First-principles data

formula; symmetry; method; result
RuCrSbO7; P-1; r2SCAN+U+rVV10; E_form -1.51 eV/atom
LaYRhAl4Si2; P4/nmm; r²SCAN; "shear modulus 61 GPa; elastic modulus 150 GPa"